First-principles data

Calculations on a complex of a H interstitial defect and a N-for-O substitution in rhombohedral LaAlO3 (most stable geometry for each charge state) with r²SCAN (remark: rough, as the host's stress is far from linear; the pair may not be bound; not checked against measurements) yield a pressure coefficient of the (0/-2) charge transition level with respect to the valence band edge of 14 meV/GPa and a pressure coefficient of EC − ε(0/-2) of -20 meV/GPa.